r2SCAN meta-GGA run on amorphous InGaZnO4 of low density (5.53 g/cm³), Ga atom (bonded to 4 O; 3.94 Å from the defect) at an O vacancy holding one H (charge +1; as H on metal; the missing O was bonded to 1 Ga and 3 Zn; nearest metals Ga at 1.9 Å, Zn at 2.1 Å, Zn at 2.7 Å, Zn at 3.3 Å and Zn at 3.4 Å) (remark: not checked against measurements; a learned potential made the glass; without the cell's charged background, about 0.2 eV higher per unit of positive charge; with the core hole its sign may differ) finished: initial-state Ga 1s binding-energy shift (relative to its element's mean in the defect-free film) = 0.35 eV, initial-state Ga 1s binding-energy shift (relative to the same atom without the defect) = 0.01 eV
r²SCAN+rVV10 run on Si(100)-(2×1):H with one H bonded to each Si of every dimer, band of the Si-H stretch of SiH bonded to three Si (3 modes per cell) at the reacting site before the step Si-H* + Hf(NEtMe)4 → Si-Hf(NEtMe)3* + HNEtMe, 1.2 nm² surface cell finished: mean length of the stretching bonds = 1.493 Å, Cartesian force constant between the bond's two atoms (along the bond) = 16.1 eV/Å²
r²SCAN-D4//ωB97X-D3(BJ) run on gaseous C2HF5, name: pentafluoroethane (remark: not checked against measurements; the ion is at best metastable) finished: adiabatic electron affinity (the anion is much stretched) = -0.59 eV, anion vertical detachment energy (the anion is much stretched) = 2.45 eV
rev-vdW-DF2 run on SiCl2OH adsorbed on Si-terminated tetragonal MoSi2(112) finished: net Bader charge on the adsorbate = -0.58 e, work function change on adsorption (one adsorbate per 1.24 nm²) = -0.14 eV, highest harmonic wavenumber of the adsorbate = 3575 cm-1